Task: estimate the r2SCAN ΔSCF on r2SCAN+rVV10 geometries result for a surface Ru atom (bonded to H, 6 Al and 4 Ru, and to C of the adsorbate; 0.2 Å above the adsorbate-free surface's top heavy atom; one of 2 alike) beside intact adsorbed (benzene)(1,3-cyclohexadiene)ruthenium on bare RuAl(110) (coverage 1.00 per nm²) (remark: its lab check passed, but had no case like this; partly dissociated, with a bond stretched by over 18%; at best metastable, as a reacted form is lower).
Answer: Ru 3d5/2 core-level shift with respect to the substrate line 0.27 eV, initial-state component of the Ru 3d5/2 binding energy shift with respect to the substrate line 0.34 eV and final-state contribution to the Ru 3d5/2 core-level shift relative to the substrate peak -0.07 eV